{"formula": "ScTiO", "sg": "P4/nmm", "xc": "BLYP", "enthalpy of formation [eV per atom]": -2.1}
{"formula": "La₃ZnIn₂", "sg": "P4/mmm", "xc": "hybrid DFT (HSE06)", "enthalpy of formation [eV per atom]": -0.5}
{"formula": "CrCu5", "sg": "Cmmm", "xc": "MACE-MPA-0 (machine-learned potential)", "remark": "not the ground state", "enthalpy of formation [eV per atom]": 0.2}
{"formula": "CoSn", "sg": "P6₃/mmc", "xc": "LAK", "enthalpy of formation [eV per atom]": 0.4, "observed": "CoSn (P6/mmm): formation enthalpy -7 kcal/mol, or -0.152 eV/atom (298 K)"}